Crystal, System, Theory, Remark, X-ray absorption onset E_onset at the O K edge (0.25 Mb criterion) [eV], O K-edge XAS centroid (528–548 eV) [eV], O K-edge XAS peak position (1st of 3 peaks) [eV], O K-edge absorption peak energy (2nd of 3 peaks) [eV], O K-edge absorption peak energy (3rd of 3 peaks) [eV]
amorphous InGaZnO4 of low density (5.24 g/cm³), "O atom (neighbours Zn at 1.95 Å (which has 4 O), In at 2.05 Å (5 O), In at 2.07 Å (5 O)), defect-free, quenched sample 1, 1 eV broadening, energy scale calibrated to ZnO's measured peak", LAK with a full core hole on r²SCAN geometries, such values missed their lab check; a learned potential made the glass, 531.27, 538.10, 532.6, 535.7, 538.9